Computed values

1. the gas-phase dissociation InH(NMe2) → InH + NMe2: CCSD(T)//ωB97X-D3(BJ) (remark: not checked against measurements) bond dissociation energy at 0 K 1.10 eV
2. IGZO (P2/m), Al on the Zn site paired with N on the O site, with its cations ordered, in its lowest form at each charge: DFT (r2SCAN) (remark: not checked against measurements) relaxation volume (charge +1, Fermi level at the valence band top) -0.5 Å³, relaxation volume (charge +1, Fermi level at the conduction band bottom) 2.7 Å³